According to r2SCAN meta-GGA, Ga incorporated on the Hg sublattice (site 1 of 2) in MgHg2Zn2Te5 (magnesium mercury zinc telluride) (space group R3m) (substitution level 1/8) has a lattice constant a of 4.499 Å, a lattice constant c of 55.21 Å, a mean distance from the doped site to its 4 nearest neighbours of 2.708 Å and a change in volume per atom of -0.114 %.